First-principles data

Compound  Symmetry  System  Theory  Remark  Result
La2Pt2SbP  P3m1  -  revTPSS  -  average DOS within approximately ±0.2 eV of the Fermi level 0.439 states/eV per atom
MoTa2NbC4  P4/mmm  -  r²SCAN+rVV10  -  average DOS within approximately ±0.2 eV of the Fermi level 0.369 states/eV per atom
Mo4RhPt3  Amm2  -  r²SCAN+SOC  -  average DOS within approximately ±0.2 eV of the Fermi level 0.562 states/eV per atom
B1 CrC  -  ε_biax = +1.6% in the (110) plane  r2SCAN  -  average DOS within approximately ±0.2 eV of the Fermi level 0.394 states/eV per atom; mean Fermi velocity ⟨v_F⟩ 3.022 10⁵ m/s; DOS spin polarization near E_F 68.30 %; largest atomic spin magnetic moment 2.040 μ_B; strain energy 4.768 meV per atom; mean in-plane stress (negative in compression) 5.840 GPa
LaScSe2  P4/mmm  -  HSE06  -  average DOS within approximately ±0.2 eV of the Fermi level 0.577 states/eV per atom; mean Fermi velocity ⟨v_F⟩ 6.556 10⁵ m/s; G_H 28.41 GPa; Young's modulus (Voigt–Reuss–Hill average) 75.99 GPa; elastic stiffness coefficient c11 117.6 GPa; elastic stiffness coefficient c12 92.88 GPa
MgPt2Cd  I4/mmm  -  LDA  -  average DOS within approximately ±0.2 eV of the Fermi level 0.262 states/eV per atom; mean Fermi velocity ⟨v_F⟩ 10.05 10⁵ m/s
Zr3ScAu4  I4mm  -  PBEsol  -  average DOS within approximately ±0.2 eV of the Fermi level 0.620 states/eV per atom
LaPdGaAl2  Imm2  -  PBEsol  -  average DOS within approximately ±0.2 eV of the Fermi level 0.486 states/eV per atom; G_H 42.67 GPa; Young's modulus (Voigt–Reuss–Hill average) 110.8 GPa; directionally averaged bare plasma frequency 4.440 eV; (ρλ)_avg over directions 14.40 10⁻¹⁶ Ω m²; Poisson's ratio (Voigt–Reuss–Hill average) 0.299
Pb5C4Ge  Cm  -  SG4  -  average DOS within approximately ±0.2 eV of the Fermi level 0.106 states/eV per atom
Au2CuZn4  R-3m  -  rev-vdW-DF2  -  average DOS within approximately ±0.2 eV of the Fermi level 0.279 states/eV per atom
Ti3Si  Pmmn  -  HSE06  -  average DOS within approximately ±0.2 eV of the Fermi level 0.482 states/eV per atom
Zr2In  I4/mmm  -  SG4  -  average DOS within approximately ±0.2 eV of the Fermi level 0.975 states/eV per atom; mean Fermi velocity ⟨v_F⟩ 3.458 10⁵ m/s
Ta4NiPd5  Cmmm  -  PBEsol  -  average DOS within approximately ±0.2 eV of the Fermi level 0.682 states/eV per atom; G_H 78.74 GPa; Young's modulus (Voigt–Reuss–Hill average) 210.7 GPa; Poisson's ratio (Voigt–Reuss–Hill average) 0.338; longitudinal acoustic velocity (polycrystalline average) 4.729 km/s; polycrystalline transverse sound velocity 2.341 km/s
ZnSnAs2  R3m  -  AM05  -  average DOS within approximately ±0.2 eV of the Fermi level 0.070 states/eV per atom
ScTiCu4ZnAl  P4/mmm  -  PBEsol  -  average DOS within approximately ±0.2 eV of the Fermi level 0.369 states/eV per atom; G_H 56.17 GPa; Young's modulus (Voigt–Reuss–Hill average) 147.3 GPa; elastic stiffness coefficient c11 236.9 GPa; elastic stiffness coefficient c12 42.43 GPa; elastic stiffness coefficient c13 113.1 GPa
HfTiSb  P4/nmm  -  OFR2  -  average DOS within approximately ±0.2 eV of the Fermi level 0.613 states/eV per atom
Zr2TaIr  P42/mmc  on the lattice of Ti2TaIr  HSE06  -  average DOS within approximately ±0.2 eV of the Fermi level 0.630 states/eV per atom
RhCu5  P4/mmm  -  HSE06  -  average DOS within approximately ±0.2 eV of the Fermi level 0.386 states/eV per atom
Ca4Pt2FeNiN2  I4/mmm  ε_biax = +0.8% in the (001) plane  EV93  -  average DOS within approximately ±0.2 eV of the Fermi level 0.329 states/eV per atom; DOS spin polarization near E_F 18.00 %; largest atomic spin magnetic moment 2.156 μ_B
MnPtNi4  Cmmm  -0.75% uniaxial strain along [100]  HSE12s  -  average DOS within approximately ±0.2 eV of the Fermi level 0.235 states/eV per atom; DOS spin polarization near E_F -27.38 %; largest atomic spin magnetic moment 4.455 μ_B; strain energy 0.221 meV per atom; axial stress under uniaxial loading (tensile positive) -0.601 GPa
Ti4Ru3Cu  Pmmm  -  r²SCAN+D3(BJ)-ATM+SOC  -  average DOS within approximately ±0.2 eV of the Fermi level 0.601 states/eV per atom
CdNiSnSe4  I-4  -  SCAN+rVV10  not the ground state; doubtful: the run may have ended in a false, metastable or unconverged electronic or spin state  average DOS within approximately ±0.2 eV of the Fermi level 0.500 states/eV per atom; DOS spin polarization near E_F -98.58 %
Ti6PdPt  Pm-3  ε_biax = +2.25% in the (110) plane  PBEsol  -  average DOS within approximately ±0.2 eV of the Fermi level 1.280 states/eV per atom; strain energy 9.962 meV per atom; mean in-plane stress (negative in compression) 4.483 GPa
La2GaAl2Ge  P-6m2  -  WC  -  average DOS within approximately ±0.2 eV of the Fermi level 0.440 states/eV per atom